First-principles data

[PBE] rhombohedral BiNaS₂ (space group No. 166), biaxially strained by -1% in the (0001) plane: E(ε) − E(0) = 1.569 meV atom⁻¹, average of the two in-plane principal stresses (tension taken as positive) = -0.955 GPa
[PBE] tetragonal AgLaO₆Ti₂ (space group No. 123), biaxially strained by +2.4% in the (001) plane (remark: doubtful): directionally averaged hole effective mass (harmonic mean) = 1.708 m_0
[PBE] rhombohedral BrKO₃ (space group No. 160), uniaxial ε_[11̄00] = +2.4%, ε_⊥ = 0: lowest zone-centre optic mode frequency (negative when imaginary) = 60.14 cm⁻¹, mean electronic dielectric constant ε_∞ = 2.668, static refractive index n(0) averaged over directions = 1.633 [measured: unstrained BrKO3 (trigonal, R3m): refractive index = 1.599 (at 589 nm, along c)]
[PBEsol] AuPb4 (space group Ccce), +5.4% shear strain between [100] and [001]: mean density of states in a window of roughly ±0.2 eV centred on E_F = 0.493 states/eV per atom, shear stress σ_s = 0.882 GPa